{"compound": "α-quartz SiO2(10-10) with 7.6 vicinal silanols per nm²", "system": "etch step (*O)Si(OH)3 + H2O(g) → *OH + Si(OH)4(g) (H2O breaking the last Si-O back bond; once the site has reacted with 2 H2O), 1.31 nm² cell", "method": "HSE06-D3(BJ)//r2SCAN+rVV10 with a ωB97M-V cluster correction", "remark": "not checked against measurements", "adsorption energy E_ads before reaction (negative = exothermic) [eV]": -0.76, "ΣE(isolated products) − ΣE(isolated reactants) [eV]": 0.82, "reaction energy ΔEr (free reactants to adsorbed products, desorption excluded) [eV]": -0.19, "desorption energy E_des of the volatile product [eV]": 1.01}